triclinic SnPbGeCSi8 (space group P1) by HISS → ΔE_mix vs. P1 SnPbGe2Si8 and P1 SnPbC2Si8 17.41 meV per atom